Computed values

| Formula | Space group | System | Functional | Result |
|---|---|---|---|---|
| hexagonal TiTe | No. 187 | - | DFT-PBEsol | calculated density 7.14 g/cm3; formation energy ΔE_cp relative to the most competing phases 48 meV/atom; DOS at E_F 0.24 per eV per atom |
| monoclinic NbTlO4 | No. 15 | - | DFT-r2SCAN | bulk modulus B_0 123 GPa |
| tetragonal Zr2GeSiSe2 | No. 115 | - | DFT-PBEsol | calculated density 6.68 g/cm3; DOS at E_F 0.14 per eV per atom |
| monoclinic Ga5O6N | No. 12 | (401) surface plane | r²SCAN+rVV10 | surface energy σ 1.3 J/m² |
| orthorhombic Au3CuPa2 | No. 44 | - | DFT-r2SCAN | shear modulus of elasticity 60 GPa; Young's modulus (Y) 157 GPa |
| KGd(CO3)2 | C2/c | (001) surface | DFT-r2SCAN | ionization potential 6.6 eV |
| orthorhombic InMgAsTe | No. 31 | - | DFT-HSE06 | theoretical band gap 1.5 eV |
| monoclinic Mg4CdIn2Ga4O24P4 | No. 12 | - | r²SCAN+rVV10 | shear modulus of elasticity 65 GPa; Young's modulus (Y) 167 GPa |
| orthorhombic Be3Se2S | No. 44 | (100) surface plane | r²SCAN+rVV10 | surface energy σ 0.7 J/m² |
| triclinic Bi7PmLa7IO32 | No. 1 | - | DFT-PBEsol | bulk modulus B_0 114 GPa |
| cubic Bi4Si3Se12 | No. 220 | - | DFT-r2SCAN | formation enthalpy -0.3 eV atom⁻¹ |
| Cu2SiO3 | P-42m | - | DD-r²SCANH with spin-orbit coupling | theoretical band gap 5.8 eV |
| monoclinic Sc3RbTe5 | No. 12 | - | r²SCAN+rVV10 | formation enthalpy -1.5 eV atom⁻¹ |
| VNi12CuZn2 | P4/mmm | - | DFT-r2SCAN | shear modulus of elasticity 92 GPa; Young's modulus (Y) 241 GPa |
| trigonal Au8Hf | No. 162 | (0001) surface plane | the study of adsorption in HSE06+D4 (starting from r²SCAN's structures) | E_ads of COOH (HSE06+D4) -0.27 eV; E_ads of HCOO (HSE06+D4) -0.42 eV; ΔE_ad(COOH) − ΔE_ad(HCOO) from D4-corrected HSE06 0.15 eV |
| monoclinic Ca4TeO7 | No. 4 | - | DFT-HSE06 | theoretical E_g^dir 5.03 eV; calculated density 4.07 g/cm3; formation energy ΔE_cp relative to the most competing phases 48 meV/atom |